Compound; Symmetry; Case; Method; Surface energy [J/m2]
PbTl4Te3; I4/mcm; (101) slab; DFT-r2SCAN; 0.19